First-principles data

Task: estimate the DFT (r2SCAN) result for a pair made of a F atom occupying an O lattice site and a C atom occupying an O lattice site (F_O–C_O) in monoclinic HfO2 in No. 14 (net charge -1, at one O lattice position having 4 Hf atoms 2.14 to 2.25 Å away and another having 3 Hf atoms 2.04 to 2.14 Å away) (remark: such values missed their lab check).
Answer: initial-state ΔBE(O 1s) vs. defect-free crystal (single atom at r = 3.3 Å from defect center) -0.20 eV, initial-state ΔBE(O 1s) vs. defect-free crystal (single atom at r = 4.0 Å from defect center) -0.08 eV and initial-state ΔBE(O 1s) vs. defect-free crystal (single atom at r = 4.8 Å from defect center) -0.48 eV

Q: What does hybrid DFT (HSE06) give for a pair made of a F atom occupying an O lattice site and a C atom occupying a Si lattice site (F_O–C_Si) in low quartz (SiO2) (charge 0, spin 1/2, about C1 symmetry, nucleus: O with 1 C at 1.37 Å and 1 Si at 1.64 Å, 1.37 Å from the atom with the most spin)?
A: The Fermi contact hyperfine coupling a_iso of ¹⁷O is -8.31 MHz, the ¹⁷O anisotropic hfi parameter (A∥ − a)/2 is -17.3 MHz, the quadrupolar coupling constant χ of oxygen-17 is -9.23 MHz, the EFG asymmetry (V_xx − V_yy)/V_zz is 0.46, the local spin population from Voronoi analysis is 0.090 electrons and the atomic s spin population ρ_s (PAW sphere) is 0.001 electrons.

Q: What does ωB97M-V/SMD//B3LYP-D4 give for the fifth intermediate in the aqueous cleavage of the Si-N bond of Si(NH2)F2-NHSiH3 (a cluster model of silicon nitride) by water (helped by H3PO4) (3 further explicit waters, etchant at 1 mol/L, associative path; at this point: adduct)?
A: The Si-N Wiberg bond order (bond to the leaving group) is 0.50, the intrinsic atomic orbital (IAO) charge on the Si center is 1.95 e, the IAO atomic charge on the departing N atom is -0.94 e and the bond order (Wiberg) of the new Si–O linkage is 0.79.

Q: What does r²SCAN+rVV10//rev-vdW-DF2 give for the reaction Ni(CH2CHCH2)(Cp)* → Ni(CH2CHCH2)* + (Cp)* on Al/Ni-terminated NiAl(110) (remark: the same calculation in rev-vdW-DF2 missed its lab check; the saddle is mainly another motion than the bond's breaking)?
A: The E_a from the adsorbed reactant is 1.32 eV and the E_a,app (from the gas-phase reactant) is 0.66 eV.

Task: estimate the r²SCAN-D4//PBE0-D3(BJ) result for the gas-phase reaction BH2(OH) → BH(OH) + H (remark: not checked against measurements).
Answer: bond-breaking enthalpy at 298 K 413.8 kJ/mol

Task: estimate the LDA on r²SCAN+rVV10 geometries result for 180° domain wall on (010) in ferroelectric orthorhombic Pca2_1 HfO2 with F substituted for O at the wall (Pbca-like wall, tetragonal mode reversed, polar layers in registry, charge state +1, defect at (0.25, 0.75, 0.25) in the nonpolar parent cell, 3-fold coordinated O site, one defect per 53 Å² of wall, wall motion with O passing through the cation plane) (remark: not checked against measurements; uncorrected for its images' field, which can attract the wall).
Answer: E_b (wall step through the defect, easier direction) 0.878 eV, energy barrier for the DW to step through the point defect, hard direction of motion 0.938 eV, E_a for domain-wall motion past the defect (overall, easy direction) 0.950 eV and overall energy barrier for the domain wall to pass the defect, harder direction 0.951 eV

Q: What does ωB97M(2) with measured sublimation enthalpies give for the reaction Ir(MeCp)(cod)(g) + 127/8 O2(g) → Ir(s) + 14 CO2(g) + 23/4 H2(g) + 15/4 H2O(g) (cod: 1,5-cyclooctadiene) (remark: the same calculation in ωB97M-V missed its lab check)?
A: The ΔH_r at 298 K is -66.29 eV.

Q: What does PBEsol (partly with r²SCAN force constants) + T-matrix and Boltzmann transport give for a vacancy on O's site in wurtzite ZnO in P63mc (neutral, 1e20 defects/cm³, averaged over directions) (remark: the same calculation in r2SCAN missed its lab check; a lower structure may have been missed; this charge state may not be the stable one)?
A: The κ_ph at 300 K for a 20 nm phonon-boundary scattering length is 8.53 W m⁻¹ K⁻¹, the κ_ph at 300 K for a 100 nm phonon-boundary scattering length is 14.9 W m⁻¹ K⁻¹ and the κ_ph at 300 K for a 1000 nm phonon-boundary scattering length is 23.6 W m⁻¹ K⁻¹.

Q: What does transition-state theory with Eckart tunneling on PW6B95-D3(BJ)//ωB97X-D3(BJ) give for the gas-phase reaction WF6 + B(OH)(OSiH3)2 → W(OB(OSiH3)2)F5 + HF (second reactant: a molecular model of boron's hydroxyl; surface modeled: silica) (remark: not checked against measurements)?
A: The log₁₀ of the rate coefficient in cm³ molecule⁻¹ s⁻¹ at 100 °C in the high-pressure limit is -26.3, the log₁₀ of the rate coefficient in cm³ molecule⁻¹ s⁻¹ at 200 °C in the high-pressure limit is -24.0, the log₁₀ of the rate coefficient in cm³ molecule⁻¹ s⁻¹ at 300 °C in the high-pressure limit is -22.4 and the log₁₀ of the rate coefficient in cm³ molecule⁻¹ s⁻¹ at 400 °C in the high-pressure limit is -21.3.

Task: estimate the DFT (r2SCAN) result for interstitial H near the interface of Hf0.5Zr0.5O2/SiO2 on Si(001) (4.8 Å into the amorphous Hf0.5Zr0.5O2 from interface 2, the first interface of SiO2 with Hf0.5Zr0.5O2, bonded to 1 O at charge +1, bonded to 1 Hf + 2 Zr at charge -1) (remark: one site in one model; the H stays a proton, with its electrons on the stack's own atoms; the same calculation in HSE06 missed its lab check).
Answer: effective electron correlation energy, U_eff, of the defect in charge state 0 -2.00 eV

Task: estimate the rev-vdW-DF2 result for OSiO* on Si-terminated TaSi2(10-12) (remark: this method missed its lab check).
Answer: E_f [H2O(g)/SiH4(g)/H2(g) reference] -2.58 eV

Task: estimate the scalar-relativistic CCSD(T) result for the Ni–Mo pair (neutral atoms, isolated) (lowest-lying state found, central collision (b = 0), energy in the centre-of-mass frame) (remark: not checked against measurements).
Answer: r_min at 10 eV 1.451 Å and r_min at 3000 eV 0.4242 Å

Task: estimate the rev-vdW-DF2 result for the surface reaction Mo(CO)(NO)_ads → Mo(CO)_ads + NO_ads over Mo(321).
Answer: molybdenum-nitrogen distance in the activated complex (bond being broken) 2.68 Å, transition-state imaginary-mode wavenumber with immobile slab atoms, sign dropped 167 cm^-1, net charge on the adsorbate at the saddle point (Bader partitioning) -2.18 e and ZPVE correction to the forward barrier height -0.03 eV

Q: What does r²SCAN-D4//ωB97X-D3(BJ) give for the gas-phase dissociative ionization e⁻ + BMe2(OAc) → BMe(OAc) + CH3⁺ + 2 e⁻ (remark: not checked against measurements)?
A: The thermochemical onset at 0 K is 13.37 eV.

Q: What does DD-r²SCAN give for a Li atom occupying a Ga lattice site (Li_Ga) in wurtzite GaN (total magnetization (μB): 1 for q = -1, 0 for q = -2) (remark: the carrier changes its orbital on the way; such barriers missed their lab check, and real ones can be far lower)?
A: The ΔE_b for electron capture, q = -1 (classical, from potential energy curves along the configuration coordinate) is 0.59 eV, the E_b (Marcus), electron capture, q = -1 is 0.74 eV and the Marcus barrier height for hole trapping at the defect with charge -2 is 0.17 eV.

Task: estimate the DFT (r2SCAN) result for an O atom (bonded to 1 Ga and 2 Zn; 3.23 Å from the defect) at an O vacancy (charge 0; the missing O was bonded to 1 In, 1 Ga and 1 Zn; nearest metals Ga at 1.5 Å, In at 1.9 Å, Zn at 2.5 Å, Ga at 3.4 Å and Zn at 3.5 Å) in a-InGaZnO (In:Ga:Zn = 2:1:1) (remark: not checked against measurements; a learned potential made the glass; with the core hole its sign may differ).
Answer: O 1s XPS binding energy shift (initial-state approximation) referenced to the mean of all O sites in the defect-free film -0.17 eV and O 1s binding energy shift in the initial-state approximation, relative to the same atom without the defect 0.17 eV